First-principles data

Task: estimate the r2SCAN+rVV10 with HSE06 band edges result for the BaTiO3 (010) [Amm2]/SnO2 (110) [P42/mnm] heterojunction, fit 2.
Answer: VBO (BaTiO3 relative to SnO2) 0.449 eV and CBO (BaTiO3 relative to SnO2) 1.11 eV

Q: What does r2SCAN+rVV10 with HSE06 band edges give for Pca21 PtGeSe(010) on P42/ncm AuBr(001)?
A: The VBO (PtGeSe relative to AuBr) is 0.434 eV and the CBO (PtGeSe relative to AuBr) is -1.17 eV.

Q: What does r2SCAN+rVV10 with HSE06 band edges give for the Rb2PtS2 (011) [Immm]/AlInN2 (010) [Pmc21] [wurtzite (10-10)] heterojunction?
A: The VBO (Rb2PtS2 relative to AlInN2) is 0.736 eV and the CBO (Rb2PtS2 relative to AlInN2) is 0.631 eV.

Q: What does r2SCAN+rVV10 with HSE06 band edges give for the AlGaAs2 (001) [P-4m2] [zincblende (100)]/PdS2 (001) [Pbca] heterojunction?
A: The VBO (AlGaAs2 relative to PdS2) is 0.462 eV and the CBO (AlGaAs2 relative to PdS2) is 1.31 eV.

Q: What does r2SCAN+rVV10 with HSE06 band edges give for the InP (111)B [F-43m]/Li2O (111) [Fm-3m] heterojunction?
A: The VBO (InP relative to Li2O) is 2.63 eV and the CBO (InP relative to Li2O) is -2.65 eV.

Task: estimate the r2SCAN+rVV10 with HSE06 band edges result for the InAs (110) [F-43m]/Na2Se (111) [Fm-3m] heterojunction.
Answer: VBO (InAs relative to Na2Se) 0.867 eV and CBO (InAs relative to Na2Se) -1.79 eV

Q: What does r2SCAN+rVV10 with HSE06 band edges give for P63/mmc MoSe2(0001) on Pbca PdSe2(001)?
A: The VBO (MoSe2 relative to PdSe2) is -0.457 eV.

Task: estimate the r2SCAN+rVV10 with HSE06 band edges result for P42/mnm MgF2(110) on Pm-3m SrTiO3(100).
Answer: VBO (MgF2 relative to SrTiO3) -3.35 eV and CBO (MgF2 relative to SrTiO3) 2.95 eV

Q: What does r2SCAN+rVV10 with HSE06 band edges give for the Zr3GeO8 (103) [I-42m]/AlInP2 (100) [P-4m2] [zincblende (110)] heterojunction?
A: The VBO (Zr3GeO8 relative to AlInP2) is -2.73 eV and the CBO (Zr3GeO8 relative to AlInP2) is 0.798 eV.

Q: What does r2SCAN+rVV10 with HSE06 band edges give for the Ar (110) [Fm-3m]/Zn2SnO4 (100) [Imma] [spinel (110)] heterojunction?
A: The VBO (Ar relative to Zn2SnO4) is -4.11 eV and the CBO (Ar relative to Zn2SnO4) is 3.48 eV.

Q: What does r2SCAN+rVV10 with HSE06 band edges give for the Ba3P2O8 (0001) [R-3m]/Ga2O3 (01-12) [R-3c] heterojunction?
A: The VBO (Ba3P2O8 relative to Ga2O3) is 0.520 eV and the CBO (Ba3P2O8 relative to Ga2O3) is 2.94 eV.

Task: estimate the r2SCAN+rVV10 with HSE06 band edges result for the BaBiO3 (10-1) [C2/m]/TiPtGe (110) [F-43m] heterojunction.
Answer: VBO (BaBiO3 relative to TiPtGe) -0.293 eV and CBO (BaBiO3 relative to TiPtGe) -1.21 eV

Task: estimate the r2SCAN+rVV10 with HSE06 band edges result for the Rb2PtS2 (001) [Immm]/In2O3 (100) [Ia-3] heterojunction.
Answer: VBO (Rb2PtS2 relative to In2O3) 2.19 eV and CBO (Rb2PtS2 relative to In2O3) 2.00 eV

Task: estimate the r2SCAN+rVV10 with HSE06 band edges result for the BaTe (100) [Fm-3m]/Mg2Sn (110) [Fm-3m] heterojunction.
Answer: VBO (BaTe relative to Mg2Sn) -1.74 eV and CBO (BaTe relative to Mg2Sn) 0.265 eV

Q: What does r2SCAN+rVV10 with HSE06 band edges give for the AlAs (110) [F-43m]/Cs2PtCl6 (110) [Fm-3m] heterojunction?
A: The VBO (AlAs relative to Cs2PtCl6) is 1.21 eV and the CBO (AlAs relative to Cs2PtCl6) is 0.0390 eV.

Task: estimate the r2SCAN+rVV10 with HSE06 band edges result for the SnSe2 (0001) [P-3m1]/Gd3BiO3 (001) [C2/m] heterojunction (remark: 4f levels left out).
Answer: VBO (SnSe2 relative to Gd3BiO3) -1.73 eV and CBO (SnSe2 relative to Gd3BiO3) -1.08 eV